Calculated properties

Compound  Space group  System  Theory  Remark  Result
Al₂Mg  P3̄m1  -  rSCAN  -  density of states within about 0.2 eV of the Fermi level 0.335 states/eV per atom; mean Fermi velocity 12.26 10⁵ m/s
AgCa (010)  Cmcm  t_film = 11.4 Å  PW91  doubtful  density of states within about 0.2 eV of the Fermi level 0.728 states/eV per atom
Ti₂CN (110)  P4/mmm  t_film = 8.5 Å  PBEsol  -  density of states within about 0.2 eV of the Fermi level 0.262 states/eV per atom
Co₂BeSi (110)  Fm3̄m  t_film = 9.4 Å  PBEsol  -  density of states within about 0.2 eV of the Fermi level 0.541 states/eV per atom